formula, symmetry, system, theory, "coherence (tunnelling) conductivity normalised to total κ_L at 300 K (BTE, MLIP force constants) [%]", "proportion of heat-carrying phonon scattering due to 4-phonon interactions at 300 K (Peierls-Boltzmann equation, machine-learning force field) [%]", "mean free path above which phonons carry half of the heat at 300 K (Boltzmann transport, machine-learned potential) [nm]", 300 K lattice thermal conductivity (LTC) along a from the Peierls–Boltzmann equation using a machine-learned potential [W m-1 K-1], "b-axis lattice thermal conductivity at 300 K (machine-learned interatomic potential, phonon BTE) [W m-1 K-1]", "κ_L,c(300 K) from MLIP + phonon BTE [W m-1 K-1]"
CuTaSe2, "P63mc, #186", temperature: 300, "Boltzmann equation in PET-MAD, on a structure that the potential relaxed and DFT didn't", 2.65, 11.5, 75.0, 4.51, 4.51, 2.59
PdSeS, "P21/c, #14", temperature: 300, "Boltzmann equation in PET-MAD, on a structure that the potential relaxed and DFT didn't", 0.91, 8.3, 50.0, 14.07, 18.68, 0.72
TlNpO4, "P21/c, #14", temperature: 300, "Boltzmann equation in PET-OMat, on a structure that the potential relaxed and DFT didn't", 36.50, 17.7, 1.2, 0.21, 1.11, 1.08
CuBe6BSe8, "P-42m, #111", temperature: 300, "Boltzmann equation in PET-MAD, on a structure that the potential relaxed and DFT didn't", 0.71, 6.2, 187.5, 25.19, 25.19, 20.61